Calculated properties

1. Cm(CN2)Cl (space group P21/m, No. 11): DFT (r2SCAN) highest spin moment in any atom-centred sphere 6.54 Bohr magnetons
2. Ti2Mn12P7 (space group P-6, No. 174): DFT (r2SCAN) highest spin moment in any atom-centred sphere 3.35 Bohr magnetons